Simulation summary

trigonal Na₂TcF₆ in P3̄m1 was studied in r²SCAN, where its volume equals 12.8 A^3/atom. tetragonal La₂Sc₂BiSb in I4mm was studied in r²SCAN+rVV10, where its electronic density of states N(EF) with SO coupling equals 0.65 per eV per atom.